With vdW-DF, we obtain for an atomically thin sheet of ScTaS4 [P2/m, #10] (2 layers) an IP of 6.25 eV. Calculations on Sb_Se in a sheet of Ga4TeSeS2 (1 in 4) with r2SCAN (remark: doubtful) yield an IP of 5.60 eV. With GAM, we obtain for the KPF6(11-20) surface [R-3, #148] (3.7 Å film) an IP of 8.94 eV. Calculations on the BeHgZn2S4(11-20) surface [R3m, #160] (7.5 Å film) with HSE06 yield an IP of 6.60 eV. Calculations on the NaGeBiTe3(11-20) surface [P3m1, #156] (4.3 Å film) with HSE06 yield an IP of 4.96 eV. Calculations on the rhombohedral BaBiO3(10-10) surface (3.6 Å film) with AM05 yield an IP of 4.69 eV. Calculations on the (010) surface of Tl2Cu2HfS4 [C2/m] (3.7 Å film) with LDA yield an IP of 5.43 eV. With HSE12, we obtain for the AgSbS2(010) surface [P2/c, #13] (11.4 Å film) an IP of 5.26 eV. Calculations on the Ga3As2Sb(10-10) surface [P31m, #157] (12.3 Å film) with r2SCAN yield an IP of 5.01 eV. Calculations on a sheet of InNbO3 [R-3] (4 layers) with r2SCAN+rVV10 yield an IP of 4.24 eV. Calculations on the Fr2ScInCl6(110) surface [Fm-3m, #225] (15.4 Å film) with HSE06 yield an IP of 6.47 eV. With r2SCAN, we obtain for the Sr3SiCl2(100) surface [Immm, #71] (12.2 Å film) an IP of 2.33 eV. With r2SCAN+rVV10, we obtain for the Sr2CrN3(001) surface [P-1, #2] (6.0 Å film) an IP of 3.33 eV. Calculations on the (110) surface of HoNiBi [F-43m] (4.5 Å film) with r2SCAN yield an IP of 3.45 eV. Calculations on an atomically thin sheet of SnGeO3 [R-3, #148] (1 layer) with LDA yield an IP of 5.80 eV. With LDA, we obtain for the (11-20) surface of MgPb3S4 [R-3m] (10.1 Å film) an IP of 4.77 eV.